Within optB88-vdW//r²SCAN+rVV10, the reaction Ru(tmm)(CO)3 → Ru(tmm)(CO)2* + CO (Ru(tmm)(CO)3 = tricarbonyl(trimethylenemethane)ruthenium) at a full inhibitor layer of butanethiol (bound by BuSH + OH* → C4H9S* + H2O; 3.8 per nm²), less one molecule per cell, on native-oxide model for ruthenium consisting of a disordered RuO2 layer on Ru(0001) with 3.8 OH per square nanometre (1.57 nm² cell) (remark: not checked against measurements; its electronic state is in doubt; one patch of a glass that a learned potential made; the reference layer relaxed to a lower form) is found to have an adsorbed-product state energy with respect to the isolated reactants of 0.47 eV and a ΔE_rxn (separated reactants → separated products) of 1.75 eV. A C atom (bonded to 3 H and Si; one of 4 alike) of intact adsorbed SiMe3(NHSiMe3) on bare cubic TaN(100), distorted (coverage 0.65 per nm²) was studied in RPBE ΔSCF on r²SCAN+rVV10 geometries (remark: not checked against measurements; the thin slab distorts; the surface is metastable, as it has a lower form; the slab is probably too thin, so it may be 0.4 eV off; at best metastable, as a reacted form is lower; the hole is probably overscreened in this small cell), where its core-level C 1s binding-energy shift (relative to C bonded to 3 H and Si in gaseous SiMe3(NHSiMe3), after adding the adsorbate-free surface's work function) equals -0.59 eV. a (001) superlattice of perovskite SrTiO3 and BaZrO3 (2 and 2 cation planes in turn, stress-free, space group Pc, pseudocubic axes a ≤ b, single domain at 0 K and fixed strain) was studied in r²SCAN+rVV10 with PBEsol's Born charges and ε∞ (remark: this method missed its lab check; the cell is polar, so this may be a frozen ferroelectric's response; omits the quantum motion that keeps real SrTiO3 non-polar), where its dielectric constant perpendicular to the layers from a finite difference between ±1 MV/cm equals 48.6, its polarization induced by 1 MV/cm (normal to the layers, in the stiffer sense) equals 4.18 μC/cm², its energy density stored at 1 MV/cm (normal to the layers, in the stiffer sense) equals 2.07 J/cm³, its polarization induced by 1 MV/cm (normal to the layers, in the softer sense) equals 4.25 μC/cm² and its energy density stored at 1 MV/cm (normal to the layers, in the softer sense) equals 2.11 J/cm³. W in an interstitial position (W_i) in α-Al2O3 (charge +1, spin 1/2, about Ci symmetry, nucleus: Al with 6 O at 1.83 to 2.01 Å, 2.86 Å from the atom with the most spin, mean of 2 alike) was studied in DD-PBE0 on HSE06 geometries (remark: the isotropic part lacks core polarization), where its ²⁷Al Fermi contact coupling A_iso equals 6.56 MHz and its axial hyperfine coupling constant b of ²⁷Al with A∥ = a + 2b equals 0.51 MHz. the gas-phase reaction Mo(NtBu)2(Me-amd)2 + NH3 → Mo(NtBu)2(NH2)(Me-amd) + HMe-amd (Me-amd: N,N'-dimethylacetamidinato) was studied in ωB97M(2)//PBE0-D3(BJ) (remark: not checked against measurements), where its reaction enthalpy ΔH_r at T = 298 K equals 55.1 kJ mol⁻¹. An O atom (neighbours Ga at 1.87 Å (which has 4 O), Ga at 1.87 Å (5 O), Ga at 1.90 Å (5 O)) in amorphous 2:2:1 indium-gallium-zinc oxide (defect-free, quenched sample 2, 1 eV broadening, energy scale calibrated to ZnO's measured peak) was studied in LAK with a full core hole on r²SCAN geometries (remark: such values missed their lab check; a learned potential made the glass), where its leading-edge position of the O K-edge XAS at σ_abs = 0.25 Mb equals 533.32 eV, its normalized first moment of the O K-edge XAS spectrum over 528–548 eV equals 538.58 eV, its energy position of peak 1 of 2 in the O K-edge X-ray absorption near-edge structure equals 535.6 eV and its photon energy of O K-edge absorption peak 2 of 2 equals 537.7 eV. La-doped, O-deficient tetragonal Hf0.5Zr0.5O2 (P42/nmc) with La on 12.5% of cation sites and compensating vacancies on 3.12% of O sites (clamped to the polar phase's (111) plane at +2% biaxial strain, in its own lowest orientation, one quasi-random Hf14Zr14La4O62 cell) was studied in r²SCAN+rVV10 (remark: the tetragonal cell is distorted, and is tetragonal only on average), where its mean net Bader charge of La equals 2.16 e, its mean net Bader charge of Hf equals 2.73 e, its mean net Bader charge of Zr equals 2.68 e and its mean net Bader charge of O equals -1.36 e. Within CCSD(T)//ωB97X-D3(BJ), the gas-phase ion-pair formation e⁻ + HfCpH2 → HfH2⁺ + Cp⁻ + e⁻ (remark: not checked against measurements) is found to have a thermochemical onset at 0 K of 10.06 eV. Within a collision-limit estimate on CCSD(T)//PBE0-D3(BJ), the gas-phase reaction SiF3(NCO) → SiF3 + NCO (remark: not checked against measurements) is found to have a log10 of the upper limit to the high-pressure-limit rate constant (s⁻¹) at 200 °C of -40.7, a log10 of the upper limit to the high-pressure-limit rate constant (s⁻¹) at 300 °C of -30.4 and a log10 of the upper limit to the high-pressure-limit rate constant (s⁻¹) at 400 °C of -23.1. Within PBE0-D3(BJ)//ωB97X-D3(BJ), the gas-phase dissociation LaI3 → LaI2 + I (remark: not checked against measurements) is found to have a BDE at 0 K of 3.87 eV. a pair of neutral Al and Ba atoms in vacuum (lowest electronic state found, spin-unrestricted) was studied in scalar-relativistic CCSD(T) (remark: unlike r2SCAN's), where its N↑ − N↓ at 0.8 Å separation equals 3, its N↑ − N↓ at 0.9 Å separation equals 3 and its N↑ − N↓ at 1 Å separation equals 3. The reaction N-MoCl4* + NH3 + NH3 → N-MoCl3(NH2)* + NH3·HCl (co-reactant's ligand exchange; following N-H* + MoCl5 → N-MoCl4* + HCl; the grafted Mo is bonded to one N of the surface; one surface proton has also moved) on β-Si3N4(0001) surface with 6.0 NH2/nm² and 6.0 NH/nm² (1.50 nm² cell) was studied in r²SCAN+rVV10 (remark: not checked against measurements), where its coadsorption energy E_co-ads of both molecules before they react, negative if bound equals -1.35 eV and its energy change from separated reactants to products still adsorbed on the surface equals -0.74 eV. An O atom (bonded to 3 Ga; 2.36 Å from the defect) at an O vacancy holding two H (charge 0; as two H on metals; the missing O was bonded to 3 Ga; nearest metals Ga at 1.8 Å, Ga at 1.8 Å, Ga at 2.5 Å, Ga at 3.1 Å and Ga at 3.5 Å) in Ga2O3 (amorphous) was studied in r²SCAN (remark: such values missed their lab check; a learned potential made the glass), where its C_Q (e²qQ/h) of ¹⁷O equals 6.58 MHz and its asymmetry parameter of the nuclear quadrupole interaction equals 0.46. gaseous Si(OMe)4 (name: tetramethoxysilane) was studied in binary-encounter-Bethe (BEB) theory on Hartree-Fock orbitals with an ωB97M-V threshold (remark: not checked against measurements), where its 100 eV total electron ionisation (EI) cross-section equals 19.0 Å², its 200 eV total electron ionisation (EI) cross-section equals 15.8 Å², its 500 eV total electron ionisation (EI) cross-section equals 9.62 Å² and its 1000 eV total electron ionisation (EI) cross-section equals 5.91 Å². An O atom (in a molecule with no bond to the surface; bonded to C and Si; one of 3 alike) of intact adsorbed SiPh(OMe)3 on a-SiO2 with CH3 bonded to surface Si at 4.1 groups/nm² (coverage 0.69 per nm²) was studied in PBEsol ΔSCF on r²SCAN+rVV10 geometries (remark: not checked against measurements; one small patch, and a learned potential made the glass), where its core-level O 1s binding-energy shift (relative to O bonded to C and Si in gaseous SiPh(OMe)3) equals -0.83 eV. SiGe (F-43m) with B on 3.12% of the Si sites (7.3×10²⁰ cm⁻³) (ordered alloy, periodic array of neutral dopants, at the undoped r2SCAN lattice, no spin-orbit coupling) was studied in LAK on r²SCAN geometries (remark: not checked against measurements), where its height of the valence-band maximum (VBM) above the Fermi energy equals 0.288 eV and its Fermi level position below the conduction band minimum equals 1.385 eV.